Calculated properties

Q: What does r2SCAN+U, with Eu²⁺ and U = 5 eV give for LiEuGaS3 (C2/m)?
A: The lowest empty 4f level in r2SCAN+U is 10.8 eV and the energy position of the topmost occupied 4f state from r²SCAN+U is 0.5 eV.

Q: What does r2SCAN+U, with Eu²⁺ and U = 5 eV give for Eu2SiO4 (Ama2)?
A: The lowest empty 4f level in r2SCAN+U is 12.5 eV and the energy position of the topmost occupied 4f state from r²SCAN+U is 2.3 eV.

Q: What does r2SCAN+U, with Eu²⁺ and U = 5 eV give for SrEuNI (C2/m)?
A: The lowest empty 4f level in r2SCAN+U is 10.8 eV and the energy position of the topmost occupied 4f state from r²SCAN+U is 0.4 eV.

Q: What does r2SCAN+U, with Eu²⁺ and U = 5 eV give for EuTe (F-43m)?
A: The lowest empty 4f level in r2SCAN+U is 10.3 eV and the energy position of the topmost occupied 4f state from r²SCAN+U is -0.1 eV.

Q: What does r2SCAN+U, with Eu²⁺ and U = 5 eV give for EuB2O3F2 (P63cm)?
A: The lowest empty 4f level in r2SCAN+U is 13.6 eV and the energy position of the topmost occupied 4f state from r²SCAN+U is 2.7 eV.

Task: estimate the r2SCAN+U, with Eu²⁺ and U = 5 eV result for Eu2HF3 (P4/nmm).
Answer: lowest empty 4f level in r2SCAN+U 12.2 eV and energy position of the topmost occupied 4f state from r²SCAN+U 1.8 eV

Task: estimate the r2SCAN+U, with Eu²⁺ and U = 5 eV result for Eu3(BO3)2 (R-3m).
Answer: lowest empty 4f level in r2SCAN+U 12.1 eV and energy position of the topmost occupied 4f state from r²SCAN+U 2.0 eV

Task: estimate the r2SCAN+U, with Eu²⁺ and U = 5 eV result for EuS3 (P-421m).
Answer: lowest empty 4f level in r2SCAN+U 9.6 eV and energy position of the topmost occupied 4f state from r²SCAN+U -0.7 eV